Simulation summary

Task: estimate the r²SCAN+U result for Sr2NbMoO6 (space group C2/m).
Answer: size of the Nb NMR quadrupolar coupling CQ 6.64 MHz, highest-frequency Nb NQR line 1.07 MHz, electric field gradient (EFG) Vzz at molybdenum nuclei -0.84 ×10²¹ V/m², electric field gradient asymmetry η at the molybdenum nucleus 0.85, size of the Mo NMR quadrupolar coupling CQ 0.447 MHz and highest-frequency Mo NQR line 0.121 MHz

Q: What does r²SCAN+rVV10 give for BaCa3Pd (space group I4mm)?
A: The size of the Pd NMR quadrupolar coupling CQ is 54.7 MHz and the highest-frequency Pd NQR line is 16.4 MHz.